Simulation summary

YRuPO [P4/nmm, No. 129], +0.5% biaxial strain parallel to (001); r2SCAN+SOC; calculated band gap: 0.0 eV
Mo4IrPt2Ni [Amm2]; MACE-MPA-0 (machine-learned potential) (remark: without LO-TO splitting); top optical phonon: 166 cm⁻¹
Rb₂CaSe₂O₈ [R3̄m, No. 166]; SevenNet-l3i5 (machine-learned potential); lowest optical phonon at the zone centre (negative if imaginary): -42.12 cm⁻¹
Li2CuSbS4 [Pc], +1% biaxial strain in the (001) plane; r2SCAN; calculated band gap: 1.2 eV
Al₂PSb [P3m1, No. 156]; r2SCAN; density: 3.468 g/cm³; mean distance to the nearest neighbour: 2.464 Å; lattice constant a: 4.104 Å; lattice constant c: 27.14 Å; mean distance from the Al site to its 4 nearest neighbours: 2.528 Å
Ti2ZrRuN4 [P-6m2]; OFR2; volume: 10 Å³ per atom
PdSi2 [I4/mmm]; r2SCAN; density: 5.995 g/cm³; mean distance to the nearest neighbour: 2.384 Å; lattice constant a: 3.533 Å; lattice constant c: 7.216 Å; shortest distance from Pd to another atom: 2.426 Å
HfTi4S10 [P-3m1]; rev-vdW-DF2; volume: 19 Å³ per atom
NaInAsH [P6₃mc, No. 186]; TPSSh; calculated smallest direct gap: 1.523 eV
huanzalaite (magnesium wolframate), +1% biaxial strain parallel to (001); r2SCAN; calculated smallest direct gap: 3.785 eV [experiment: unstrained MgWO4 (wolframite, P2/c): band gap = 4.06 eV (direct, optical absorption)]
hexagonal strontium nickelate, +1.6% biaxial strain parallel to (112̄0); AM05; calculated band gap: 0.9 eV
ScHfZrTi5 [Amm2]; mBEEF; density of states within about 0.2 eV of the Fermi level: 0.801 states/eV per atom